BaRhO6I (P312) by HSE → theoretical largest energy gap near the Fermi level 3.408 eV, theoretical E<sub>gap</sub> (HOMO-LUMO) 3.408 eV
tetragonal KFeO<sub>2</sub> (I-42d) by GW (G0W0@HSE06) → theoretical largest energy gap near the Fermi level 5.369 eV, theoretical E<sub>gap</sub> (HOMO-LUMO) 5.369 eV
tetragonal Cu<sub>2</sub>MnSiSe<sub>4</sub> (I-42m) by r2SCANh → theoretical largest energy gap near the Fermi level 1.702 eV, theoretical E<sub>gap</sub> (HOMO-LUMO) 1.702 eV, largest local spin magnetic moment μ<sub>spin</sub> 4.503 Bohr magnetons
monoclinic Ba<sub>2</sub>Sn<sub>3</sub>S<sub>8</sub> (C2/m), As on the S site (As<sub>S</sub>) (site 2 of 3), substituted fraction x = 1/16 by r²SCAN → theoretical largest energy gap near the Fermi level 0.772 eV, theoretical E<sub>gap</sub> (HOMO-LUMO) 0.772 eV